MgO in Fm-3m, B on Mg's site next to a vacancy of Mg, charge 0, spin 1/2, about Cs symmetry, nucleus: Mg with 6 O at 2.00 to 2.23 Å, 2.23 Å from the atom with the most spin / PBEsol on HSE06 geometries (remark: HSE06, which gave the structure, may spread the hole too far; the isotropic part lacks core polarization) / A<sub>iso</sub>(²⁵Mg): 2.78 MHz / anisotropic ²⁵Mg hyperfine coupling constant b (A∥ = a + 2b): -0.43 MHz